Computed values

At the r2SCAN+rVV10 with HSE06 band edges level, a Se-site vacancy in Ba2OSe (space group Pmn21, #31) (in the growth that favours it most) (remark: further charges may be stable) shows a formation energy at the VBM for charge state +2 of -4.13 eV, a formation energy at the VBM for charge state +1 of -2.66 eV and a formation energy at the VBM for charge state 0 of -0.07 eV.